Crystal  Symmetry  Case  experiment  Theory  Formation energy from the elements [eV/atom]
Cu2Be  I4/mcm  -  -  GGA-PBE  0.0
TlV6S8  P-3  -  -  r²SCAN  -1.2
ZnSnP14  Pnma  -  -  r²SCAN  -0.1
CaMg  Pm-3m  -  -  r²SCAN  -0.1
ThHf2Sb  Cmcm  -  -  r²SCAN  -0.6
LiSbTeO6  R3  -  -  optB86b-vdW  -1.4
Na3ZnAlO4  I222  -  -  r²SCAN  -2.0
Li3TaTe4  P-43m  -  -  r2SCAN+rVV10  -0.7
BaSrO2  P4/nmm  -  -  r²SCAN  -2.8
Mo2MnB4  Immm  spin polarisation off  -  r²SCAN  -0.3
Ga2SnO4Cl2  C2/m  -  -  r2SCAN+rVV10  -1.8
NaBa4B3N6  Im-3m  -  -  r²SCAN  -1.2
ThGa  I41/amd  -  -  GGA-PBE  -0.5
TaWB6  R3m  -  -  r²SCAN  -0.4
Dy6Ni16Si7  Fm-3m  -  -  r²SCAN  -0.5
Nb2TeSe2O12  C2  -  -  HSE06+D3  -1.5
RbGeI3  P212121  -  -  r2SCAN+rVV10  -0.9
Th3P4  I-43d  -  formation enthalpy = -273 kcal/mol (single crystal, 298 K)  r²SCAN  -1.6
NaLiPtSn  F-43m  -  -  r²SCAN  -0.5
In3Te4  R-3m  -  -  r2SCAN+rVV10  -0.4
TlBi2CuSe4  R3m  -  -  r2SCAN+rVV10  -0.4
BaPtCd  Pnma  -  -  GGA-PBE  -0.6
Y2Si4CN6  P63  -  -  r²SCAN  -1.4
Ca4SiN4  P-43n  spin polarisation off  -  r²SCAN  -1.2
LaCo2As2  I4/mmm  -  -  r²SCAN  -0.8
LiSiBO4  C2221  -  -  r²SCAN  -2.7
Ti2CCl2  R-3m  -  -  r2SCAN+rVV10  -1.7
ZrGa2  I41/amd  -  -  r²SCAN  -0.6